- reaction Rh(C2H4)2(acac)* → Rh(C2H4)2* + acac* on Rh(111) precovered with 10.2 O per nm², 1.57 nm² cell, acac: acetylacetonate: r2SCAN+rVV10//rev-vdW-DF2 (remark: the same calculation in rev-vdW-DF2 missed its lab check on clean surfaces' barriers; the energy of spin polarization is rev-vdW-DF2's; the slab's lower magnetic state isn't used; it binds differently on the clean surface) ΔE_a,app (covered − clean), with gas-phase reference states 2.63 eV
- surface reaction HCOOH* → HCOO* + H* over Ru(10-15) at a Me-amd coverage of 2.4 per nm², 1.69 nm² cell, Me-amd: N,N'-dimethylacetamidinate: RPBE//rev-vdW-DF2 (remark: the clean surface's cell may differ in width) ΔE_a,app (covered − clean), with gas-phase reference states 0.57 eV
- acac ligand detachment from Ir(acac)3* to give Ir(acac)2* + acac* on Ir(111) with Si preadsorbed at 7.4 × 10¹⁴ atoms/cm², 1.61 nm² cell, acac: acetylacetonate: rev-vdW-DF2 (remark: this method missed its lab check on clean surfaces' barriers; the clean surface was searched harder than the layer; DFT didn't follow the whole path; the clean surface's value is doubtful) ΔE_a,app (covered − clean), with gas-phase reference states 0.09 eV
- HCOOH* → COOH* + H* over Mo(110) carrying 1.1 PhMe/nm², lateral cell area: 1.75 nm²: optB88-vdW//rev-vdW-DF2 (remark: the same calculation in rev-vdW-DF2 missed its lab check on clean surfaces' barriers; the barrier may be too high, as the path starts above the reactants' lowest state; the clean surface's cell may differ in width) ΔE_a,app (covered − clean), with gas-phase reference states -0.05 eV